AbbA AbbA-stacked parallel bilayer GaS, biaxial strain of +2%, stacking sequence read from the bottom up, capital letters denote anions / r2SCAN+rVV10 (remark: not checked against measurements) / total energy minus that of the AbbA BccB stacking sequence 68.95 meV per unit cell / spacing of the atomic planes bounding the van der Waals gap 3.828 Å
aqueous conversion of [Co(C7H6N2)(OH)(H2O)3]⁺ (trigonal bipyramidal, quartet, ligand bound by 1 ring N, protonated at ring N) to [Co(C7H6N2)(OH)(H2O)2]⁺ (tetrahedral, quartet, ligand bound by 1 ring N, protonated at ring N), balanced by liquid water; ligand, in any protonation state: benzimidazole / ωB97M-V/SMD//B3LYP-D4 with no outer waters (remark: not checked against measurements) / standard Gibbs free energy change at 25 °C 2.7 kJ mol⁻¹
In-Ga-Zn oxide (amorphous, 10:1:1 metal atomic ratio), In atom (bonded to 6 O; 3.02 Å from the defect) at an O vacancy holding two H (charge +2; as one H on metal and a hydroxyl; the missing O was bonded to 3 In and 1 Ga; nearest metals Ga at 1.8 Å, In at 2.2 Å, In at 2.5 Å, In at 2.8 Å and In at 3.6 Å) / r2SCAN (remark: such values missed their lab check, which had only other elements; a learned potential made the glass; includes a lasting rearrangement of the glass) / ¹¹⁵In quadrupolar coupling constant C_Q -162 MHz / asymmetry parameter of the nuclear quadrupole interaction 0.47
AuAl2 (space group Fm-3m, #225), free-standing 0.83 nm diameter [100] nanowire, 18 atoms per unit cell, composition Al12Au6 / PBEsol on rescaled r2SCAN geometries (remark: this method missed its lab check on elements' work functions) / WF 4.21 eV
wurtzite GaN (space group P63mc), B on Ga's site next to a vacancy of N, net spin 0 μB at charge +3 and 1 μB at charge +2 / DD-r2SCAN (remark: one charge is never the lowest (negative U)) / mass-weighted structural difference ΔQ = (Σ m_i ΔR_i²)^½ between charge states +3 and +2 4.14 amu^½ Å / maximum atomic displacement between charge states +3 and +2 0.28 Å
clean (-111) face of ZrO2 in the monoclinic phase, O atom (bonded to C, and to Zr of the surface; O-C 1.27 Å, O-surface Zr 2.22 Å) of intact adsorbed dicobalt hexacarbonyl tert-butylacetylene, adsorbate coverage of 0.75 per nm² / r2SCAN ΔSCF on r2SCAN+rVV10 geometries (remark: its lab check passed, but had no case like this; at best metastable, as a reacted form is lower) / BE(O 1s) relative to E_vac of the surface prior to adsorption (single-line experimental calibration) 536.22 eV / ΔE_B(O 1s) relative to the substrate line 1.07 eV / initial-state component of the O 1s binding energy shift with respect to the substrate line 0.42 eV / final-state contribution to the O 1s core-level shift relative to the substrate peak 0.65 eV
amorphous In-Ga oxide (In:Ga = 1:2), O atom (bonded to 1 In and 2 Ga; 3.67 Å from the defect) at an O vacancy (charge +2; the missing O was bonded to 3 Ga; nearest metals Ga at 1.8 Å, Ga at 2.1 Å, Ga at 2.8 Å, In at 3.1 Å and Ga at 3.5 Å) / r2SCAN (remark: such values missed their lab check; a learned potential made the glass) / ¹⁷O quadrupolar coupling constant C_Q 4.76 MHz / asymmetry parameter of the nuclear quadrupole interaction 0.54
ZnTe (space group F-43m), C on Zn's site, neutral, 1e20 defects/cm³ / HSE06 (partly with r2SCAN force constants) + T-matrix and Boltzmann transport (remark: the same calculation in r2SCAN missed its lab check; from a small supercell, whose images affect the defect strongly) / lattice thermal conductivity κ_L at room temperature in the mass-only approximation for defect scattering 16.5 W/mK / lattice thermal conductivity at room temperature with defect scattering from force-constant changes only 9.77 W/mK
surface reaction N2O_ads → NO_ads + N_ads on Ru(0001) with 9.8 × 10¹⁴ cm⁻² of preadsorbed O, lateral cell area: 1.02 nm² / rev-vdW-DF2 (remark: this method missed its lab check on clean surfaces' barriers; the barrier may be too high, as the path starts above the reactants' lowest state) / activation energy (E_a) relative to the adsorbed reactant state 0.88 eV / reverse reaction barrier with respect to separately adsorbed products 1.82 eV / TS energy vs. gas-phase reactant 0.17 eV / transition-state destabilization relative to the clean surface, both energies referenced to the gas (positive = less stable) 1.34 eV
one adsorbed Ir atom on an Pt(100) substrate / r2SCAN+rVV10 (remark: functionals disagree on its spin) / shortest distance to an Pt atom at the transition state of the lowest-barrier hop 2.38 Å / adatom z coordinate at the saddle point of the easiest hop, with the clean surface's topmost atom at z = 0 1.83 Å / net atomic charge from Bader analysis at the saddle of the easiest hop 0.13 e / absolute value of the Hirshfeld-projected spin moment on the adatom, easiest-hop TS 1.76 μ_B
ordered Hf0.5Zr0.5O2 (space group Pc, #7), O-W pair (O_{i}–W_{Hf}), polar orthorhombic phase, Hf and Zr in alternate (001) planes, charge -1, spin 1/2, about C1 symmetry, nucleus: O with 1 W at 1.97 Å, 1 Hf at 2.07 Å and 1 Zr at 2.28 Å, 1.97 Å from the atom with the most spin / r2SCAN on HSE06 geometries (remark: in a test radical the isotropic part was over 25% off the all-electron value) / isotropic ¹⁷O hyperfine constant A_iso -1.91 MHz / A_dip(¹⁷O) (A∥ = A_iso + 2A_dip) -5.29 MHz
InGaZnO4 (R3m) with Ge on 25% of the Zn sites (3.1×10²¹ cm⁻³), crystal with Ga and Zn in separate layers, periodic array of neutral dopants, at the undoped r2SCAN lattice, site symmetry m, no spin-orbit coupling / HSE06 on r2SCAN geometries (remark: not checked against measurements; the host is distorted throughout the cell; the conduction band edge is ill-defined) / doping-induced shift of the lowest level of the split conduction band edge -1.652 eV / spectral weight carried by the lowest level arising from the conduction-band-edge splitting 38 % / change in energy on doping of the second-lowest level arising from the conduction band edge splitting 0.916 eV / spectral weight of the second-lowest level of the split conduction band edge 54 %
GaP (space group F-43m) doped with 7.7×10²⁰ cm⁻³ Zn occupying 3.12% of the Ga sublattice, periodically doped with neutral impurities, r2SCAN cell parameters from before doping, excluding SOC / HSE06 on r2SCAN geometries (remark: this method missed its lab check) / calculated doping-induced change in the separation of the host-like conduction and valence band edges -0.048 eV
amorphous oxide of In and Ga in the atomic ratio 2:1, O atom (bonded to 1 In and 2 Ga at 1.98 to 2.05 Å), melt-quench model no. 8, without defects / HSE06 on r2SCAN geometries (remark: such values missed their lab check; a learned potential made the glass) / ¹⁷O quadrupolar coupling constant C_Q 5.43 MHz
Cl-terminated Si(110), neutral S atom on Si's site, lateral cell area of 1.25 nm² / RPBE//r2SCAN+rVV10 (remark: r2SCAN+rVV10 missed its lab check; includes a rearrangement of the surface; includes the strain of a crowded layer; other bonds change too; the dopant has lost some of that site's bonds) / E_seg (layer 6 → top layer), negative if favorable -0.63 eV
Rh(acac)3* ⟶ Rh(CH3C(O)CHC(CH2)O)(acac)2* + H* over Rh(211) at a precoverage of 11.2 B nm⁻², 1.78 nm² cell, acac: acetylacetonate / harmonic transition-state theory on optB88-vdW//rev-vdW-DF2 (remark: the same calculation in rev-vdW-DF2 missed its lab check on clean surfaces' barriers; may be too fast, as any rise to the separated fragments isn't counted) / log₁₀ of the surface reaction probability per collision from the gas phase at 300 °C 0.0
product complex of the gas-phase abstraction Sc(N(CH3)2)3 + O → Sc(CH3NCH2)(N(CH3)2)2 + OH, triplet state / ωB97M-V//ωB97X-D3(BJ) (remark: not checked against measurements) / H − H(separated reactants) at 298 K -379.7 kJ mol⁻¹
surface reaction SiH2N(C(CH3)(NCH3))(CH3)(ads) → SiHN(C(CH3)(NCH3))(CH3)(ads) + H(ads) on CoSi2(110) (Co/Si termination) / RPBE//rev-vdW-DF2 (remark: not checked against measurements) / reaction energy at infinite separation of the adsorbed species 0.05 eV
ferroelectric orthorhombic (Pca2_1) HfO2(001) sandwiched between RuAl(110) electrodes under short-circuit conditions, single-domain film of 8 cation layers, sharp interfaces, RuAl (CsCl structure) strained to the film lattice, P relative to cubic fluorite / PBEsol with a finer k-mesh on r2SCAN+rVV10 geometries (remark: the same calculation in r2SCAN+rVV10 missed its lab check; includes any change in the interface's bonding) / n-type SBH difference between polarization states (away from minus toward the electrode) -0.63 eV
ceria (CeO2), Pd interstitial (Pd_{i}) / DD-RSH-CAM (remark: a lower state may be missing; a further charge may be stable; this method missed its lab check) / most positive thermodynamically stable charge state 4 e / lowest charge state that is stable -1 e
reaction Cr(C6H6)(CO)3(g) + e⁻ → Cr(CO)3⁻(g) + C6H6⁺(g) + e⁻ / ωB97M-V//ωB97X-D3(BJ) (remark: not checked against measurements; the double hybrid and the other functionals disagree; a ground state's spin is unsure) / thermochemical threshold E_th(0 K) 10.64 eV
otherwise clean AlAs(110), reaction PH2* → PH* + H* (decomposition of an adsorbed fragment; the group's H moves to a surface Al atom that is two bonds from its site, and its P atom bonds to a surface As atom that is three or more bonds from its site) at two bonded surface atoms (Al-PH2 and As-H), lateral cell size 1.36 nm² / transition-state theory on r2SCAN+rVV10 (remark: this method missed its lab check on barriers; a lower path may exist) / log10 of the barrier-crossing rate constant (k in s⁻¹) at 400 °C 0.1 / log10 of the barrier-crossing rate constant (k in s⁻¹) at 550 °C 2.3 / log10 of the barrier-crossing rate constant (k in s⁻¹) at 700 °C 3.8
In-Ga-Zn oxide (amorphous, 2:3:1 metal atomic ratio), Ga atom (bonded to 6 O; 2.51 Å from the defect) at interstitial H (charge -1; as a hydroxyl; nearest metals Ga at 2.4 Å, Ga at 2.5 Å, In at 2.6 Å, Ga at 2.7 Å and In at 2.9 Å) / HSE06 on r2SCAN geometries (remark: such values missed their lab check; a learned potential made the glass; it may ionize in a larger cell; metals trap two of the electrons, and in HSE06 such forms are almost never as stable as charge +1) / ⁷¹Ga C_Q 14.7 MHz
zinc-blende InP (space group F-43m), P on In's site next to P on In's site, charge +1, spin 1/2, about C1 symmetry, nucleus: P with 3 P at 2.24 to 2.27 Å, part of the defect, 5.02 Å from the atom with the most spin / r2SCAN on HSE06 geometries (remark: this charge is never the stable one; the isotropic part lacks core polarization) / ³¹P isotropic hyperfine interaction a_iso -10.2 MHz / dipolar ³¹P hyperfine coupling T (A∥ = A_iso + 2T) 1.68 MHz